Crystal, Space group, Method, Formation energy [eV/atom]
Sc2TaAl9, P4/mmm, DFT (r2SCAN), -0.4